Calculated properties

An O-on-N substitution (O(N)) (next to 1 Hf and 5 Ti) in Ti₅Zr₂HfN₄ [No. 25] (1 in 12) was studied in r2SCAN, where its density of states within about 0.4 eV of the Fermi energy equals 0.490 states/eV per atom.

Within LDA, a neutral Cu vacancy in MgCu2In [P63/mmc] (32-atom cell) is found to have a density of states within about 0.4 eV of the Fermi energy of 0.311 states/eV per atom.

Pb substituting for Nb in A15 Nb3Pt [Pm-3n] (16.7% Pb) was studied in BLYP, where its density of states within about 0.4 eV of the Fermi energy equals 0.980 states/eV per atom.

An Al-on-Ge substitution (Al(Ge)) (site 5 of 5) in Ge₅Si₃C₆ [No. 8] (1 in 20) was studied in HSE06, where its density of states within about 0.4 eV of the Fermi energy equals 0.024 states/eV per atom.

BaPd6Si4 [P-6m2] was studied in optB88-vdW, where its density of states within about 0.4 eV of the Fermi energy equals 0.412 states/eV per atom.

A Cl-on-Se substitution (Cl(Se)) (site 1 of 2) in 4Hb-TaSe₂ (1 in 24) was studied in rVV10, where its density of states within about 0.4 eV of the Fermi energy equals 0.596 states/eV per atom.

A Lu-on-Nb substitution (Lu(Nb)) in A15 IrNb₃ (8.33% Lu) was studied in r2SCAN, where its density of states within about 0.4 eV of the Fermi energy equals 0.623 states/eV per atom.

A Cd-on-Pd substitution (Cd(Pd)) in MnP-type PdSi (1 in 16) was studied in HSE06, where its density of states within about 0.4 eV of the Fermi energy equals 0.250 states/eV per atom.

LiRhGa2 [Fm-3m] was studied in LDA, where its density of states within about 0.4 eV of the Fermi energy equals 0.374 states/eV per atom.

Within PBEsol, the neutral H interstitial (Hᵢ) in SnMnNa₂O₄ [No. 10] (32-atom cell) is found to have a density of states within about 0.4 eV of the Fermi energy of 0.074 states/eV per atom, a spin polarisation of the electronic states near the Fermi level of 7.27 %, a total spin magnetic moment of the cell of 19.77 μ_B and a max. atomic spin moment ms of 4.230 μ_B.

Within SOGGA, a Hf-on-Sc substitution (Hf(Sc)) in Rh₅TiSc₂B₂ [No. 127] (1 in 8) is found to have a density of states within about 0.4 eV of the Fermi energy of 0.332 states/eV per atom.

Bi substituting for Se in AgInSe2 [R-3m] (12.5% Bi) was studied in HSE12, where its density of states within about 0.4 eV of the Fermi energy equals 0.247 states/eV per atom.

An Ag-on-Cu substitution (Ag(Cu)) in CuPdV₂ [No. 123] (1 in 8) was studied in HISS, where its density of states within about 0.4 eV of the Fermi energy equals 0.535 states/eV per atom.

Within mBEEF, a neutral missing C atom (v(C)) (next to 4 Al) in Ta₂Al₄C₅ [No. 12] (33-atom cell) is found to have a density of states within about 0.4 eV of the Fermi energy of 0.124 states/eV per atom.

Within HSEsol, a neutral W vacancy (site 2 of 2) in Ta4W3Ru [Pmmm] (32-atom cell) is found to have a density of states within about 0.4 eV of the Fermi energy of 0.491 states/eV per atom.

TaMo₂TiSi₄ [No. 25] was studied in BLYP, where its density of states within about 0.4 eV of the Fermi energy equals 0.496 states/eV per atom.